Computed values

formula, symmetry, system, functional, remark, result
CdHg4Se3Te2, Imm2, -, DFT (LDA), -, calculated band gap 0.00 eV
titanium dioxide-II, No. 60, shear strain of +3.6% between the [001] and [100] directions, DFT-PBEsol, -, energy relative to the unstrained cell 4.956 meV/atom; shear stress 4.343 GPa
SnNbZr, No. 139, +2% (110) biaxial strain, r2SCAN+D3(BJ)-ATM, -, volume 21.7 Å³ per atom
PbHf2Sr3O9, No. 164, -, TM, -, volume 14.3 Å³ per atom
MnTiTa, No. 74, -, vdW-DF3-opt1, -, volume 14.6 Å³ per atom
RbAsS2, No. 9, "(010) plane strained biaxially by +2%, remaining dimensions unchanged", hybrid DFT (HSE06), -, calculated band gap 2.83 eV
Hf2ScN, P63/mmc, -, MS1, -, density of states within about 0.2 eV of the Fermi level 0.791 states/eV per atom
Mg2SrTeO6, No. 148, -, DFT-PBEsol, without LO-TO splitting, top optical phonon 720 cm⁻¹